Compound	Symmetry	Theory	Remark	Formation energy from the elements [eV/atom]
MgAgZnPb	F-43m	SevenNet-l3i5 (machine-learned potential)	-	0.02
half-Heusler ErAuSn	F-43m	SevenNet-0 (machine-learned potential)	-	-0.86
Pt5TlAs	P4/mmm	DFT (LDA)	doubtful: it includes the strain energy of another functional's geometry	-0.05
Li2AgPd	Fm-3m	DFT (LDA)	-	-0.33
AsGaSe2Te	R3m	PBE+D3(BJ)	-	-0.17
Au2In6Bi	P-3m1	SevenNet-0 (machine-learned potential)	-	-0.16
Rb2ReF6	P-3m1	vdW-DF-C09	doubtful: it includes the strain energy of another functional's geometry	-2.71
InGaS2	P63mc	PET-MAD-S 1.6+D3(BJ) (machine-learned potential)	-	-0.77
CoPdSi2	P21	DFT (PBEsol)	-	-0.52
InAl2N3	P3m1	PET-OMAD-S (machine-learned potential)	-	-0.89
Li4NbAg3O8	C2/m	revPBE	-	-1.22
Ag2CuIn	I-4m2	AM05	-	0.02